DFT results

Within rev-vdW-DF2, an ordered monolayer of the alcohol C8H18O (R-OH → RO* + ½ H2, R = octyl) on clean ruthenium (0001) surface (remark: not checked against measurements; a small difference, which magnifies errors) is found to have a reaction energy per added molecule (on going from 3.97 to 4.54 per nm², negative if favourable) of -1.7 eV and a reaction energy per added molecule (on going from 4.54 to 5.29 per nm², negative if favourable) of -1.0 eV.

Within r2SCAN+rVV10 on rev-vdW-DF2 geometries, an ordered monolayer of the carboxylic acid C5H10O2 (R-COOH → RCOO* + ½ H2, R = butyl) on clean tantalum (110) surface (remark: not checked against measurements; a small difference, which magnifies errors; at one density or more, a carboxylate has bent over, and binds through its carbon too) is found to have a reaction energy per added molecule (on going from 3.72 to 4.35 per nm², negative if favourable) of -7.4 eV and a reaction energy per added molecule (on going from 4.35 to 5.21 per nm², negative if favourable) of -0.3 eV.

Within ωB97M-V//r2SCAN+rVV10, an inhibitor layer of benzenethiol (bound by PhSH + OH* → C6H5S* + H2O) on amorphous HfO2 with 6.7 OH/nm² (1.19 nm² cell) (remark: r2SCAN+rVV10 missed its lab check on layers' densities and losses; one patch of a glass that a learned potential made) is found to have a reaction energy per added molecule (from 0 to 0.8 per nm²) of -0.30 eV, a reaction energy per added molecule (from 0.8 to 1.7 per nm²) of -0.18 eV, a reaction energy per added molecule (from 1.7 to 2.5 per nm²) of -0.19 eV and a reaction energy per added molecule (from 2.5 to 3.3 per nm²) of -0.16 eV.

An ordered monolayer of the thiol C11H24S (R-SH → RS* + H*, R = undecyl, H* on a surface anion) on bare Cu2O(111) was studied in BEEF-vdW on rev-vdW-DF2 geometries (remark: not checked against measurements; a non-stoichiometric surface may be more stable; a small difference, which magnifies errors; at one density or more, the molecules pull a cation off the surface, and may etch it; at one density or more, includes a rearrangement of the surface), where its reaction energy per added molecule (on going from 3.23 to 4.84 per nm², negative if favourable) equals -1.7 eV.

An inhibitor layer of ethanol (bound by EtOH → C2H5O* + ½ H2) on bare Co(0001) (1.47 nm² cell) was studied in rev-vdW-DF2//r2SCAN+rVV10 (remark: r2SCAN+rVV10 missed its lab check on layers' densities and losses), where its reaction energy per added molecule (from 0 to 0.7 per nm²) equals -0.83 eV, its reaction energy per added molecule (from 0.7 to 1.4 per nm²) equals -0.88 eV, its reaction energy per added molecule (from 1.4 to 2 per nm²) equals -0.69 eV, its reaction energy per added molecule (from 2 to 2.7 per nm²) equals -0.70 eV, its reaction energy per added molecule (from 2.7 to 3.4 per nm²) equals -0.73 eV and its reaction energy per added molecule (from 3.4 to 4.1 per nm²) equals -0.85 eV.

Within optB88-vdW on rev-vdW-DF2 geometries, an ordered monolayer of the alkyne C10H18 (R-C≡CH → RCC* + ½ H2, R = octyl) on clean copper (111) surface (remark: not checked against measurements; a small difference, which magnifies errors) is found to have a reaction energy per added molecule (on going from 3.64 to 4.55 per nm², negative if favourable) of -1.4 eV and a reaction energy per added molecule (on going from 4.55 to 5.21 per nm², negative if favourable) of -1.4 eV.

An inhibitor layer of aniline (bound by aniline + Cl* → C6H6N* + HCl) on alpha-cristobalite SiO2(101) with a surface Cl concentration of 4.9 atoms nm⁻² (1.63 nm² cell) was studied in HSE06-D3(BJ)//r2SCAN+rVV10 (remark: r2SCAN+rVV10 missed its lab check on layers' densities and losses; this layer may not form), where its reaction energy per added molecule (from 3.7 to 4.3 per nm²) equals -0.13 eV and its reaction energy per added molecule (from 4.3 to 4.9 per nm²) equals -0.17 eV.

Within rev-vdW-DF2, an ordered monolayer of the thiol C10H5F17S (R-SH → RS* + H*, R = 1H,1H,2H,2H-perfluorodecyl, H* on a surface anion) on bare (001)-oriented monoclinic WO3 surface (remark: not checked against measurements; a small difference, which magnifies errors; at one density or more, protons moved, so the layer isn't quite the equation's product) is found to have a reaction energy per added molecule (on going from 1.84 to 3.69 per nm², negative if favourable) of -1.6 eV.

Within r2SCAN+rVV10, an inhibitor layer of benzaldehyde (bound by benzaldehyde → C7H5O* + ½ H2) on pristine Mo(110) (1.54 nm² cell) (remark: this method missed its lab check on layers' densities and losses) is found to have a reaction energy per added molecule (from 0 to 0.7 per nm²) of -4.05 eV, a reaction energy per added molecule (from 0.7 to 1.3 per nm²) of -3.96 eV, a reaction energy per added molecule (from 1.3 to 2 per nm²) of -3.71 eV and a reaction energy per added molecule (from 2 to 2.6 per nm²) of -1.94 eV.

An inhibitor layer of ethanol (bound by EtOH → C2H5O* + H*, opening a bond of the surface) on Si(100)-(2×1) with two H per dimer, one on each dimer atom (1.18 nm² cell) was studied in ωB97M-V//r2SCAN+rVV10 (remark: r2SCAN+rVV10 missed its lab check on layers' densities and losses; this layer may not form), where its reaction energy per added molecule (from 0 to 0.8 per nm²) equals -1.07 eV, its reaction energy per added molecule (from 0.8 to 1.7 per nm²) equals -1.26 eV, its reaction energy per added molecule (from 1.7 to 2.5 per nm²) equals -0.65 eV and its reaction energy per added molecule (from 2.5 to 3.4 per nm²) equals -0.71 eV.

An ordered monolayer of the thiol C8H18S (R-SH → RS* + H*, R = octyl, H* on a surface anion) on uncoated GaN(10-10) substrate was studied in rev-vdW-DF2 (remark: not checked against measurements; a small difference, which magnifies errors), where its reaction energy per added molecule (on going from 2.43 to 3.04 per nm², negative if favourable) equals -3.8 eV and its reaction energy per added molecule (on going from 3.04 to 4.06 per nm², negative if favourable) equals -3.1 eV.

An inhibitor layer of 1,3-dimethylimidazol-2-ylidene (bound by IMe → IMe*) on amorphous Al2O3 with 7.2 OH per nm² (1.11 nm² cell) was studied in optB88-vdW//r2SCAN+rVV10 (remark: r2SCAN+rVV10 missed its lab check on layers' densities and losses; one more molecule would fit; one patch of a glass that a learned potential made; the slab has a lower form), where its reaction energy per added molecule (from 0 to 0.9 per nm²) equals -1.99 eV and its reaction energy per added molecule (from 0.9 to 1.8 per nm²) equals -0.86 eV.

An inhibitor layer of butanethiol (bound by BuSH + NH2* → C4H9S* + NH3) on amorphous Si2N2O slab bearing NH2 (1.7 nm⁻²), OH (3.4 nm⁻²) and NH (3.4 nm⁻²) (1.18 nm² cell) was studied in optB88-vdW//r2SCAN+rVV10 (remark: r2SCAN+rVV10 missed its lab check on layers' densities and losses; another form might fill its gaps; one patch of a glass that a learned potential made; the slab has a lower form; this layer may not form), where its reaction energy per added molecule (from 0.8 to 1.7 per nm²) equals -0.28 eV.

An ordered monolayer of the alcohol C12H26O (R-OH → RO* + ½ H2, R = dodecyl) on clean tungsten (110) surface was studied in rev-vdW-DF2 (remark: not checked against measurements; a small difference, which magnifies errors), where its reaction energy per added molecule (on going from 3.54 to 4.04 per nm², negative if favourable) equals -2.2 eV and its reaction energy per added molecule (on going from 4.04 to 4.72 per nm², negative if favourable) equals -2.2 eV.

An inhibitor layer of (dimethylamino)trimethylsilane (bound by SiMe3(NMe2) → SiC5H14N* + ½ H2) on clean (100) surface of TiN (1.78 nm² cell) was studied in rev-vdW-DF2//r2SCAN+rVV10 (remark: r2SCAN+rVV10 missed its lab check on layers' densities and losses; its electronic state is in doubt; this layer may not form), where its reaction energy per added molecule (from 0 to 0.6 per nm²) equals -0.67 eV, its reaction energy per added molecule (from 0.6 to 1.1 per nm²) equals -0.80 eV, its reaction energy per added molecule (from 1.1 to 1.7 per nm²) equals -0.67 eV, its reaction energy per added molecule (from 1.7 to 2.2 per nm²) equals -0.54 eV and its reaction energy per added molecule (from 2.2 to 2.8 per nm²) equals 1.70 eV.

Within rev-vdW-DF2, an ordered monolayer of the thiol C2H6S (R-SH → RS* + ½ H2, R = ethyl) on bare Ag(111) (remark: not checked against measurements; without the metal adatoms that real thiolates bind; a small difference, which magnifies errors) is found to have a reaction energy per added molecule (on going from 3.97 to 4.63 per nm², negative if favourable) of -0.9 eV and a reaction energy per added molecule (on going from 4.63 to 5.56 per nm², negative if favourable) of -0.3 eV.